crystal & symmetry & theory & result \\
\hline
monoclinic CuFe$_3$P$_4$O$_{16}$ & Pm & r²SCAN+U & mean Bader basin volume (Cu) 8.4 Å³; mean Bader basin volume (Fe) 7.8 Å³; mean Bader basin volume (P) 2.8 Å³; mean Bader basin volume (O) 14.2 Å³ \\
tetragonal GaIn$_2$Sc$_9$ & P4/mmm & DFT-r2SCAN & mean Bader basin volume (Sc) 16.9 Å³; mean Bader basin volume (In) 39.9 Å³; mean Bader basin volume (Ga) 35.7 Å³ \\
Ba2Zn2As2O & C2/m & DFT-r2SCAN & mean Bader basin volume (Ba) 26.1 Å³; mean Bader basin volume (Zn) 14.1 Å³; mean Bader basin volume (As) 32.2 Å³; mean Bader basin volume (O) 14.6 Å³ \\
KAlVF6 & Imma & r²SCAN+U & mean Bader basin volume (K) 23.1 Å³; mean Bader basin volume (Al) 2.9 Å³; mean Bader basin volume (V) 10.5 Å³; mean Bader basin volume (F) 14.7 Å³ \\